Relaxed structures from a DFT study of Cu substituting for Si at the coincidence interface of B20 CoSi(001) with O-terminated α-quartz SiO2(0001)

They can include metastable forms and reference structures, such as a clean host or a free molecule. Learned potentials proposed many of the starting structures, and made any amorphous part.

A periodic cell (Co81CuO84Si115), relaxed in r2SCAN with the first 53 atoms held:
281
Lattice="8.7644 0 0 -4.3822 17.5288 0 0.4487 0.4788 22.386" pbc="T T T"
Si 4.961 2.106 0.055
Si 5.24 7.024 0.192
Co 1.742 8.999 0.379
Si 0.798 11.449 0.407
Si 0.875 2.585 0.453
Si -3.545 15.672 0.505
Si 0.904 15.664 0.513
Co 1.72 0.313 0.612
Co 6.08 4.742 0.554
Co 1.71 4.808 0.555
Si 0.775 6.864 0.585
Co 6.117 9.206 0.722
Co 1.696 13.531 0.729
Co 6.09 0.322 0.773
Co -2.66 13.545 0.801
Si -0.496 4.602 1.247
Si 8.269 0.207 1.279
Si -0.508 8.976 1.32
Si 3.877 13.313 1.329
Si 3.868 0.141 1.441
Co 3.057 2.437 1.383
Si 3.843 4.599 1.356
Co -1.408 6.84 1.446
Co 3.075 6.915 1.446
Si 3.875 9.056 1.356
Co -1.292 11.284 1.366
Si -0.504 13.457 1.439
Co 7.423 2.461 1.516
Co 2.893 11.208 1.535
Co -1.381 15.606 1.588
Co 3.031 15.618 1.562
Si 5.923 9.866 20.24
Si 1.779 1.91 20.289
Si 1.935 6.838 20.293
Si 1.665 12.05 20.29
Si -2.712 14.77 20.303
Si 1.408 17.558 20.334
Si 5.902 5.007 20.362
O 5.599 11.293 20.96
O 2.257 5.487 21.055
O 2.32 0.68 21.152
O 5.605 1.396 21.216
O 0.958 2.953 21.24
O -2.026 13.551 21.185
O 5.63 6.295 21.336
O 5.339 15.816 21.296
O 1.158 16.252 21.252
O 1.503 8 21.426
O 6.083 8.739 21.401
O 1.635 10.843 21.438
O 1.351 13.187 21.415
O 6.093 3.86 21.544
Si -2.283 12.115 22.076
Co 0.84 1.567 2.685
Co 5.193 1.591 2.735
Si 1.709 3.8 2.69
Si 6.037 3.795 2.654
Co 0.838 5.944 2.71
Co 5.184 5.954 2.685
Si 1.688 8.202 2.695
Si 6.038 8.175 2.73
Co 0.755 10.286 2.697
Co 5.191 10.341 2.797
Si -2.742 12.512 2.781
Si 1.665 12.567 2.799
Co 0.806 14.725 2.839
Co 5.153 14.709 2.783
Si -2.718 16.945 2.783
Si 1.69 16.943 2.809
Si -1.331 5.951 3.525
Si 3.065 5.977 3.541
Si -1.357 10.353 3.546
Si 3.057 1.593 3.557
Si 7.448 1.596 3.568
Co -0.403 3.727 3.596
Co 3.937 3.716 3.604
Co -0.443 8.097 3.621
Co 3.937 8.118 3.639
Si 3.04 10.361 3.592
Si -1.351 14.733 3.643
Si 3.044 14.734 3.635
Co -0.46 12.476 3.671
Co 3.907 12.488 3.716
Co -0.448 16.877 3.695
Co 3.952 16.896 3.671
Co 1.749 0.284 4.93
Co 6.141 0.273 4.932
Si 5.262 2.401 4.946
Co 1.76 4.634 4.873
Co 6.131 4.625 4.858
Si 0.881 6.777 4.927
Si 5.255 6.763 4.919
Co 1.732 9.033 4.893
Co 6.101 9.023 4.901
Co -2.655 13.407 4.949
Si 0.88 2.404 4.951
Si 0.857 11.166 4.972
Si 5.24 11.176 5.004
Co 1.734 13.408 4.981
Si -3.53 15.56 5.011
Si 0.877 15.576 5.021
Si -0.496 4.592 5.727
Si 3.893 4.577 5.736
Si -0.529 8.977 5.747
Si 3.873 0.217 5.835
Si 8.256 0.215 5.825
Co 3.025 2.428 5.836
Co 7.404 2.454 5.808
Co -1.375 6.814 5.766
Co 3.017 6.822 5.8
Si 3.865 8.969 5.774
Si -0.516 13.348 5.802
Co 3.014 15.649 5.81
Co -1.38 11.214 5.854
Co 2.964 11.224 5.871
Si 3.848 13.386 5.894
Co -1.391 15.655 5.852
Co 0.784 1.543 7.099
Co 5.225 1.498 7.074
Si 1.704 3.736 7.119
Co 0.84 5.895 7.062
Co 5.212 5.897 7.059
Si 1.698 8.12 7.138
Si 6.063 8.134 7.1
Co 0.815 10.241 7.073
Co 5.164 10.265 7.112
Co 0.726 14.701 7.09
Co 5.232 14.731 7.147
Si 6.101 3.717 7.171
Si -2.725 12.535 7.197
Si -2.713 16.94 7.218
Si 1.703 16.895 7.291
Si 1.671 12.539 7.37
Co 3.959 3.735 7.917
Si 3.059 5.936 7.928
Si -1.29 5.978 7.917
Co -0.442 8.076 7.936
Si 2.985 10.269 7.948
Cu 2.922 14.543 7.918
Si -1.373 14.67 7.866
Si 7.409 1.519 7.992
Co -0.408 3.764 7.952
Co 3.906 8.058 8.046
Si -1.242 10.411 8.041
Co 3.951 12.368 8.047
Co -0.528 12.576 8.047
Si 3.181 1.593 8.069
Co 3.911 16.916 8.112
Co -0.442 16.855 8.186
Co 1.705 0.386 9.227
Co 6.188 4.704 9.199
Co 6.146 9.033 9.176
Co 1.726 4.639 9.258
Si 5.317 6.781 9.324
Co -2.763 13.369 9.331
Si 0.842 6.782 9.417
Co 1.766 8.884 9.399
Co 1.66 15.993 9.427
Si 0.802 2.445 9.511
Co 0.677 11.059 9.455
Si 5.255 11.095 9.48
Co 5.466 0.838 9.598
Co 1.768 13.203 9.68
Si -2.696 15.702 9.678
Co 7.218 2.651 9.862
Si 4.056 4.663 9.923
Co -0.488 14.761 9.871
Co 3.943 15.092 9.866
Si -0.502 9.089 9.993
Co 2.931 11.037 10.007
Co 3.102 2.515 10.104
Co -1.308 6.971 10.128
Si -0.482 4.715 10.165
Co 3 6.665 10.22
Si 4.026 9.007 10.153
Si 3.164 17.512 10.216
Si -0.809 12.571 10.384
Si 4.003 12.963 10.508
Si -0.857 17.662 10.48
Si 1.658 14.744 11.261
Si 5.689 2.116 11.386
Si 1.92 5.092 11.411
Si 1.572 9.965 11.418
O 4.047 8.047 11.583
O 3.811 17.695 11.738
O 0.228 4.938 11.885
O -1.2 12.155 11.947
O 4.256 2.717 12.002
O 7.142 6.781 11.985
O 0.155 15 11.974
O 4.266 12.784 12.139
O -1.126 17.206 12.066
O 0.117 9.928 12.226
O 2.541 14.722 12.646
O 6.523 1.884 12.794
O 2.542 4.503 12.792
O 2.479 9.695 12.773
Si -0.674 5.96 12.932
Si -0.477 16.077 13.036
Si 7.872 1.009 13.092
Si 3.612 8.588 13.078
Si -0.566 11.159 13.053
Si 3.652 3.46 13.332
Si 3.649 13.73 13.291
O 0.352 1.938 13.568
O 0.464 6.823 13.682
O 4.844 9.279 13.817
O 0.521 12.003 13.894
O 4.798 14.645 13.918
O 0.631 16.812 13.933
O 7.361 4.974 13.978
O 3.014 7.392 13.98
O -1.603 10.445 14.032
O -1.463 15.259 14.008
O 4.795 4.266 14.097
O 2.914 2.353 14.226
O 3.14 17.535 14.309
O 2.994 12.802 14.43
Si 1.425 2.034 14.791
Si 1.632 7.054 14.769
Si 6.024 9.655 14.839
Si 6.142 4.555 14.945
Si -2.68 14.642 14.873
Si 1.772 17.082 15.04
Si 1.627 12.228 15.051
O -2.395 13.146 15.443
O 1.474 0.605 15.51
O 6.564 8.295 15.533
O 1.849 5.723 15.636
O 6.544 3.21 15.73
O 1.217 8.289 15.72
O 1.98 10.824 15.748
O 1.059 3.205 15.84
O 2.092 15.715 15.827
O 5.647 0.726 16.035
O 5.836 5.768 15.964
O 5.51 10.671 15.984
O 1.06 13.291 16.136
O -2.997 15.562 16.148
Si 6.113 7.203 16.647
Si 1.485 9.582 16.641
Si 5.883 12.117 16.607
Si 1.431 4.547 16.663
Si -3.021 17.068 16.71
Si 6.011 2.112 16.796
Si 1.483 14.665 16.892
O 4.735 7.691 17.334
O 4.531 12.626 17.324
O 0.105 9.993 17.369
O 4.703 2.694 17.53
O 0.101 4.954 17.484
O 4.352 17.24 17.514
O 2.695 4.37 17.648
O 0.17 15.316 17.552
O -1.707 17.248 17.626
O 2.632 9.269 17.722
O -1.675 11.944 17.684
O 7.287 7.057 17.75
O 7.199 1.859 17.853
O 2.62 14.345 17.997
Si 3.824 8.452 18.426
Si -0.633 10.956 18.43
Si 3.785 3.571 18.531
Si -0.533 5.998 18.542
Si 3.783 13.367 18.545
Si -0.667 16.355 18.475
Si 8.169 0.792 18.587
O 0.704 1.547 19.131
O 0.346 17.431 19.127
O 4.732 9.517 19.234
O 0.461 11.841 19.235
O 4.745 4.628 19.326
O 0.654 6.787 19.282
O 4.903 14.189 19.343
O 3.207 7.391 19.456
O -1.436 10.003 19.463
O 3.052 12.268 19.505
O -1.501 15.435 19.498
O 3.05 2.628 19.582
O 7.3 5.191 19.595
O 2.913 17.576 19.726

A periodic cell (Co81CuO84Si115, net moment 22.7 μB), relaxed in r2SCAN with the first 53 atoms held:
281
Lattice="8.7644 0 0 -4.3822 17.5288 0 0.4487 0.4788 22.386" pbc="T T T"
Si 4.961 2.106 0.055
Si 5.24 7.024 0.192
Co 1.742 8.999 0.379
Si 0.798 11.449 0.407
Si 0.875 2.585 0.453
Si -3.545 15.672 0.505
Si 0.904 15.664 0.513
Co 1.72 0.313 0.612
Co 6.08 4.742 0.554
Co 1.71 4.808 0.555
Si 0.775 6.864 0.585
Co 6.117 9.206 0.722
Co 1.696 13.531 0.729
Co 6.09 0.322 0.773
Co -2.66 13.545 0.801
Si -0.496 4.602 1.247
Si 8.269 0.207 1.279
Si -0.508 8.976 1.32
Si 3.877 13.313 1.329
Si 3.868 0.141 1.441
Co 3.057 2.437 1.383
Si 3.843 4.599 1.356
Co -1.408 6.84 1.446
Co 3.075 6.915 1.446
Si 3.875 9.056 1.356
Co -1.292 11.284 1.366
Si -0.504 13.457 1.439
Co 7.423 2.461 1.516
Co 2.893 11.208 1.535
Co -1.381 15.606 1.588
Co 3.031 15.618 1.562
Si 5.923 9.866 20.24
Si 1.779 1.91 20.289
Si 1.935 6.838 20.293
Si 1.665 12.05 20.29
Si -2.712 14.77 20.303
Si 1.408 17.558 20.334
Si 5.902 5.007 20.362
O 5.599 11.293 20.96
O 2.257 5.487 21.055
O 2.32 0.68 21.152
O 5.605 1.396 21.216
O 0.958 2.953 21.24
O -2.026 13.551 21.185
O 5.63 6.295 21.336
O 5.339 15.816 21.296
O 1.158 16.252 21.252
O 1.503 8 21.426
O 6.083 8.739 21.401
O 1.635 10.843 21.438
O 1.351 13.187 21.415
O 6.093 3.86 21.544
Si -2.283 12.115 22.076
Co 0.816 1.57 2.695
Co 5.182 1.577 2.747
Si 1.701 3.802 2.693
Si 6.035 3.773 2.683
Co 0.81 5.931 2.731
Co 5.17 5.914 2.716
Si 6.029 8.147 2.746
Si 1.684 8.175 2.713
Co 0.769 10.284 2.67
Co 5.166 10.326 2.797
Si -2.744 12.502 2.768
Si 1.657 12.557 2.802
Co 5.147 14.692 2.809
Si 1.692 16.937 2.81
Si -2.72 16.95 2.779
Co 0.787 14.704 2.856
Si -1.337 5.961 3.534
Si -1.371 10.338 3.523
Si 3.041 1.596 3.558
Si 7.435 1.585 3.57
Co -0.423 3.713 3.64
Co 3.931 3.717 3.622
Si 3.041 5.973 3.554
Co -0.445 8.113 3.642
Si 3.027 10.341 3.591
Si -1.36 14.74 3.643
Si 3.035 14.74 3.635
Co 3.937 8.105 3.656
Co -0.463 12.45 3.697
Co 3.908 12.484 3.713
Co -0.428 16.878 3.711
Co 3.944 16.89 3.679
Co 1.732 0.291 4.923
Co 6.118 0.291 4.947
Co 1.74 4.64 4.889
Co 6.127 4.627 4.854
Si 5.232 6.754 4.949
Co 6.101 9.042 4.914
Co 1.708 9.055 4.913
Co -2.655 13.396 4.93
Si 0.876 2.41 4.968
Si 5.233 2.41 4.956
Si 0.857 6.775 4.95
Si 0.839 11.164 5.003
Si 5.228 11.169 4.994
Co 1.73 13.397 4.962
Si -3.541 15.568 5.012
Si 0.856 15.564 5.064
Si 3.845 0.221 5.849
Si 8.248 0.221 5.83
Co 3.015 2.435 5.845
Co 7.359 2.468 5.803
Si -0.508 4.604 5.755
Si 3.865 4.58 5.766
Co -1.39 6.817 5.789
Co 2.984 6.829 5.819
Si -0.538 8.97 5.784
Si 3.84 8.957 5.795
Si -0.501 13.382 5.814
Si 3.854 13.371 5.849
Co -1.399 15.641 5.839
Co -1.417 11.237 5.886
Co 2.944 11.234 5.884
Co 2.981 15.633 5.874
Co 0.783 1.548 7.104
Co 5.21 1.512 7.085
Si 1.693 3.742 7.148
Co 0.826 5.899 7.09
Co 5.178 5.884 7.077
Si 6.042 8.111 7.125
Co 0.763 10.272 7.126
Co 5.151 10.26 7.09
Co 5.142 14.724 7.136
Si 6.084 3.732 7.208
Si 1.687 8.139 7.178
Co 0.825 14.683 7.201
Si -2.717 16.947 7.234
Si -2.767 12.525 7.254
Si 1.662 16.948 7.332
Si 1.669 12.501 7.395
Si -1.378 14.681 7.825
Si 7.449 5.975 7.948
Si 7.403 1.543 7.972
Co 3.935 3.722 7.975
Co -0.425 3.785 7.96
Si 3.033 5.957 7.959
Co -0.442 8.065 7.96
Si 3.025 10.314 8.001
Co 3.901 12.482 8.031
Co -0.544 12.554 8.02
Si 3.006 14.73 7.966
Si 3.155 1.593 8.056
Co 3.88 8.086 8.072
Si -1.353 10.403 8.107
Co 3.899 16.943 8.09
Co -0.504 16.832 8.245
Co 6.139 8.913 9.183
Co 1.712 0.451 9.276
Co 1.715 4.638 9.299
Co 6.154 4.706 9.252
Co -2.71 13.578 9.315
Si 5.28 6.794 9.364
Co 1.705 8.963 9.383
Si 0.701 2.445 9.533
Si 0.82 6.806 9.474
Co 1.992 13.457 9.543
Co 1.744 16.035 9.471
Co 5.469 0.885 9.634
Co 0.541 11.191 9.566
Cu 5.384 11.164 9.577
Si -2.513 15.791 9.662
Co -0.22 14.479 9.782
Co 7.171 2.676 9.854
Si 4.024 4.731 9.947
Co 4.089 15.184 9.879
Si -0.53 9.043 10.036
Co 2.818 11.151 10.015
Co -1.325 6.933 10.147
Co 3.043 2.511 10.228
Si -0.494 4.716 10.213
Co 2.965 6.718 10.246
Si 4.066 9.168 10.156
Si 3.251 17.692 10.21
Si -1.267 12.346 10.44
Si 4.134 12.947 10.491
Si -0.809 17.661 10.529
Si 1.683 14.77 11.316
Si 5.723 2.178 11.431
Si 1.901 5.145 11.453
O 3.994 8.101 11.548
Si 1.588 10.023 11.465
O 3.823 17.715 11.778
O 0.217 4.944 11.931
O 4.283 2.837 11.998
O 7.097 6.752 12.02
O -1.396 12.101 12.073
O 4.313 12.779 12.134
O 0.215 14.858 12.1
O -1.101 17.067 12.062
O 0.12 9.98 12.255
O 2.674 14.784 12.611
O 2.542 4.567 12.835
O 2.475 9.711 12.822
O 6.505 1.883 12.851
Si -0.686 5.976 12.968
Si 7.872 1.023 13.129
Si 3.619 8.602 13.073
Si -0.599 11.157 13.12
Si -0.431 15.995 13.083
Si 3.701 13.727 13.284
Si 3.657 3.522 13.356
O 0.349 1.964 13.595
O 0.468 6.857 13.679
O 4.877 9.277 13.793
O 0.487 12.058 13.899
O 4.849 14.615 13.943
O 0.663 16.799 13.939
O 3.03 7.402 13.982
O 4.803 4.3 14.139
O 7.378 5.007 14.053
O -1.414 15.226 14.093
O 2.92 2.376 14.203
O -1.536 10.385 14.153
O 2.974 12.816 14.393
O 3.158 17.551 14.351
Si 1.444 2.04 14.799
Si 1.644 7.064 14.765
Si 6.021 9.62 14.871
Si -2.654 14.617 14.924
Si 6.152 4.555 14.994
Si 1.616 12.248 15.041
Si 1.786 17.082 15.063
O 1.51 0.597 15.494
O -2.388 13.116 15.485
O 1.845 5.718 15.618
O 6.533 8.245 15.552
O 6.55 3.185 15.735
O 1.237 8.286 15.736
O 1.959 10.834 15.726
O 2.112 15.716 15.848
O 1.089 3.193 15.872
O 5.481 10.639 16.006
O 5.636 0.715 16.06
O 5.83 5.726 16.053
O 1.073 13.299 16.147
O -3 15.555 16.18
Si 1.483 9.597 16.637
Si 5.863 12.084 16.632
Si 1.427 4.561 16.667
Si 6.089 7.183 16.691
Si -3.019 17.075 16.708
Si 5.994 2.108 16.81
Si 1.487 14.672 16.907
O 4.703 7.691 17.342
O 4.507 12.615 17.326
O 0.097 9.997 17.366
O 4.676 2.711 17.513
O 0.08 4.974 17.461
O 4.344 17.274 17.49
O 0.166 15.326 17.55
O -1.716 17.258 17.639
O 2.679 4.406 17.672
O 2.628 9.308 17.73
O -1.705 11.919 17.718
O 7.259 7.07 17.802
O 7.168 1.868 17.886
O 2.611 14.348 18.024
Si 3.81 8.473 18.43
Si -0.633 10.948 18.442
Si 3.774 3.587 18.531
Si -0.538 6 18.549
Si -0.672 16.361 18.478
Si 8.16 0.8 18.589
Si 3.779 13.366 18.554
O 0.696 1.55 19.138
O 0.343 17.436 19.13
O 4.737 9.534 19.225
O 0.467 11.846 19.226
O 4.75 4.634 19.318
O 0.665 6.778 19.27
O 4.908 14.188 19.338
O 3.202 7.417 19.468
O -1.421 9.997 19.487
O 3.059 12.267 19.52
O -1.5 15.436 19.501
O 3.045 2.636 19.58
O 7.312 5.182 19.611
O 2.914 17.564 19.725

A periodic cell (Co81CuO84Si115, net moment 24.6 μB), relaxed in r2SCAN with the first 53 atoms held:
281
Lattice="8.7644 0 0 -4.3822 17.5288 0 0.4487 0.4788 22.386" pbc="T T T"
Si 4.961 2.106 0.055
Si 5.24 7.024 0.192
Co 1.742 8.999 0.379
Si 0.798 11.449 0.407
Si 0.875 2.585 0.453
Si -3.545 15.672 0.505
Si 0.904 15.664 0.513
Co 1.72 0.313 0.612
Co 6.08 4.742 0.554
Co 1.71 4.808 0.555
Si 0.775 6.864 0.585
Co 6.117 9.206 0.722
Co 1.696 13.531 0.729
Co 6.09 0.322 0.773
Co -2.66 13.545 0.801
Si -0.496 4.602 1.247
Si 8.269 0.207 1.279
Si -0.508 8.976 1.32
Si 3.877 13.313 1.329
Si 3.868 0.141 1.441
Co 3.057 2.437 1.383
Si 3.843 4.599 1.356
Co -1.408 6.84 1.446
Co 3.075 6.915 1.446
Si 3.875 9.056 1.356
Co -1.292 11.284 1.366
Si -0.504 13.457 1.439
Co 7.423 2.461 1.516
Co 2.893 11.208 1.535
Co -1.381 15.606 1.588
Co 3.031 15.618 1.562
Si 5.923 9.866 20.24
Si 1.779 1.91 20.289
Si 1.935 6.838 20.293
Si 1.665 12.05 20.29
Si -2.712 14.77 20.303
Si 1.408 17.558 20.334
Si 5.902 5.007 20.362
O 5.599 11.293 20.96
O 2.257 5.487 21.055
O 2.32 0.68 21.152
O 5.605 1.396 21.216
O 0.958 2.953 21.24
O -2.026 13.551 21.185
O 5.63 6.295 21.336
O 5.339 15.816 21.296
O 1.158 16.252 21.252
O 1.503 8 21.426
O 6.083 8.739 21.401
O 1.635 10.843 21.438
O 1.351 13.187 21.415
O 6.093 3.86 21.544
Si -2.283 12.115 22.076
Co 0.813 1.569 2.697
Co 5.18 1.575 2.748
Si 1.697 3.803 2.693
Si 6.031 3.771 2.68
Co 0.806 5.935 2.73
Co 5.165 5.912 2.717
Si 6.022 8.145 2.743
Si 1.686 8.173 2.713
Co 0.766 10.267 2.673
Co 5.175 10.327 2.801
Si -2.737 12.508 2.773
Si 1.658 12.557 2.798
Co 0.793 14.714 2.849
Co 5.148 14.698 2.796
Si -2.721 16.948 2.776
Si 1.69 16.936 2.811
Si -1.342 5.957 3.525
Si -1.365 10.354 3.545
Si 3.039 1.594 3.556
Si 7.43 1.582 3.57
Co -0.435 3.714 3.641
Co 3.936 3.715 3.628
Si 3.037 5.973 3.556
Co 3.924 8.109 3.647
Si 3.03 10.343 3.591
Si -1.358 14.728 3.64
Si 3.039 14.736 3.63
Co -0.447 8.102 3.663
Co -0.449 12.464 3.669
Co 3.911 12.476 3.711
Co -0.434 16.874 3.713
Co 3.947 16.89 3.679
Co 1.73 0.292 4.922
Co 6.113 0.287 4.948
Co 1.733 4.634 4.887
Co 6.127 4.647 4.865
Si 5.22 6.771 4.943
Co 6.104 9.011 4.901
Co 1.707 9.056 4.905
Co -2.665 13.407 4.934
Si 0.868 2.41 4.965
Si 5.223 2.4 4.963
Si 0.862 6.773 4.955
Si 0.828 11.164 5.001
Si 5.248 11.166 4.997
Co 1.73 13.396 4.957
Si -3.542 15.558 5.007
Si 0.853 15.556 5.064
Si 8.239 0.212 5.828
Co 3.005 2.424 5.848
Co 7.351 2.469 5.802
Si -0.506 4.601 5.759
Si 3.85 4.579 5.766
Co -1.411 6.827 5.802
Co 2.978 6.829 5.819
Si -0.541 8.991 5.798
Si 3.84 8.96 5.79
Si -0.504 13.351 5.804
Si 3.863 13.373 5.83
Co -1.401 15.635 5.837
Si 3.843 0.209 5.852
Co -1.384 11.198 5.866
Co 2.939 11.242 5.874
Co 2.982 15.621 5.867
Co 0.782 1.539 7.094
Co 5.197 1.501 7.091
Si 1.681 3.74 7.143
Co 0.814 5.905 7.097
Co 5.183 5.881 7.059
Si 6.042 8.148 7.134
Co 0.819 10.258 7.121
Co 5.121 10.283 7.098
Co 5.162 14.71 7.145
Si 6.08 3.723 7.214
Si 1.676 8.135 7.196
Si -2.733 12.512 7.176
Co 0.833 14.672 7.204
Si -2.721 16.93 7.237
Si 1.659 16.935 7.332
Si 1.659 12.505 7.4
Si -1.376 14.632 7.801
Si 7.394 1.535 7.966
Co 3.926 3.716 7.969
Co -0.43 3.772 7.953
Si 3.013 5.943 7.951
Si 7.451 5.983 7.959
Co -0.478 8.112 7.984
Co 3.888 8.055 8.046
Si 3.008 10.319 7.991
Co -0.571 12.535 7.999
Co 3.937 12.47 8.008
Si 3.018 14.716 7.958
Si 3.139 1.58 8.059
Co 3.891 16.939 8.071
Si -1.207 10.352 8.182
Co -0.51 16.798 8.262
Co 6.052 9.018 9.17
Co 1.701 0.42 9.279
Co 1.69 4.628 9.301
Co 6.142 4.703 9.254
Si 5.259 6.804 9.346
Co -2.716 13.428 9.317
Co 1.83 8.97 9.374
Si 0.689 2.424 9.536
Si 0.795 6.854 9.452
Si 5.26 11.109 9.453
Co 0.795 11.337 9.524
Co 1.77 16.005 9.465
Co 5.485 0.843 9.639
Co 2.067 13.438 9.588
Si -2.447 15.735 9.643
Co -0.216 14.461 9.749
Co 4.158 15.183 9.843
Co 7.167 2.662 9.851
Si 4.003 4.722 9.939
Co 3.031 11.125 10.057
Co 3.025 2.497 10.224
Si -0.503 4.689 10.213
Co 2.943 6.7 10.242
Co -1.413 6.863 10.165
Si 4.008 9.037 10.181
Cu -0.497 9.197 10.191
Si 3.289 17.693 10.201
Si -1.125 12.343 10.384
Si -0.815 17.664 10.529
Si 4.151 12.998 10.575
Si 1.677 14.788 11.321
Si 5.717 2.166 11.422
Si 1.869 5.139 11.449
Si 1.583 9.997 11.399
O 4.014 8.054 11.603
O 3.831 17.701 11.78
O 0.192 4.973 11.946
O 4.279 2.838 11.988
O 7.165 6.913 12.044
O -1.362 12.062 11.995
O 0.196 14.85 12.083
O -1.112 17.064 12.057
O 0.092 9.939 12.165
O 4.396 12.881 12.206
O 2.646 14.807 12.635
O 6.486 1.857 12.846
O 2.519 4.555 12.825
O 2.44 9.696 12.787
Si -0.696 6.019 12.977
Si 7.856 1.005 13.128
Si 3.586 8.604 13.095
Si -0.605 11.11 13.065
Si -0.458 15.979 13.071
Si 3.632 3.507 13.345
Si 3.678 13.777 13.338
O 0.322 1.953 13.607
O 0.455 6.848 13.739
O 4.822 9.305 13.824
O 0.471 11.996 13.874
O 7.303 5.028 13.994
O 3.012 7.408 14.014
O -1.466 15.202 14.048
O 0.626 16.769 13.954
O -1.563 10.349 14.084
O 4.76 14.683 14.076
O 2.897 2.35 14.178
O 4.757 4.288 14.155
O 3.135 17.526 14.342
O 2.937 12.805 14.38
Si 1.429 2.025 14.798
Si 1.64 7.056 14.808
Si 6.011 9.614 14.86
Si 6.12 4.554 14.981
Si 1.584 12.228 15.026
Si -2.668 14.624 14.953
Si 1.764 17.067 15.059
O 1.497 0.583 15.498
O 6.522 8.232 15.53
O -2.398 13.11 15.473
O 1.861 5.706 15.645
O 6.544 3.187 15.715
O 1.947 10.826 15.726
O 1.229 8.273 15.78
O 1.09 3.183 15.871
O 2.097 15.706 15.851
O 5.624 0.714 16.046
O 5.519 10.633 16.014
O 5.818 5.72 16.051
O 1.032 13.292 16.119
O -2.916 15.549 16.238
Si 5.872 12.085 16.634
Si 1.429 4.543 16.68
Si 6.085 7.179 16.682
Si 1.479 9.599 16.654
Si -2.998 17.078 16.73
Si 5.999 2.104 16.794
Si 1.466 14.653 16.898
O 4.705 7.694 17.341
O 4.512 12.605 17.328
O 0.093 10.003 17.375
O 4.693 2.707 17.517
O 0.081 4.96 17.467
O 0.155 15.318 17.55
O 4.361 17.254 17.509
O 2.678 4.382 17.683
O 2.634 9.323 17.739
O -1.698 11.938 17.724
O -1.697 17.298 17.657
O 7.264 7.065 17.785
O 7.185 1.854 17.854
O 2.596 14.316 18.005
Si 3.811 8.474 18.431
Si -0.635 10.958 18.447
Si 3.783 3.574 18.537
Si -0.537 5.998 18.545
Si -0.67 16.364 18.478
Si 8.166 0.796 18.587
Si 3.778 13.359 18.552
O 0.696 1.558 19.134
O 0.354 17.431 19.125
O 4.74 9.532 19.224
O 0.466 11.855 19.227
O 4.75 4.632 19.321
O 0.665 6.777 19.267
O 4.902 14.189 19.338
O 3.2 7.416 19.465
O -1.422 10.003 19.488
O 3.062 12.261 19.523
O -1.506 15.442 19.496
O 3.056 2.624 19.587
O 7.31 5.186 19.609
O 2.915 17.574 19.727
